When monoclinic P21/c Hf<sub>0.75</sub>Zr<sub>0.25</sub>O<sub>2</sub> doped with 3.12% Si on the cation sites (unstressed, disorder represented by a single Hf<sub>23</sub>Zr<sub>8</sub>SiO<sub>64</sub> quasirandom cell) is calculated with r2SCAN+rVV10, the effective coordination number of silicon is 4.9, the mean bond distance of Si to its bonded neighbours is 1.790 Å, the effective coordination number of hafnium is 6.6, the mean bond distance of Hf to its bonded neighbours is 2.121 Å, the effective coordination number of zirconium is 6.7 and the mean bond distance of Zr to its bonded neighbours is 2.132 Å.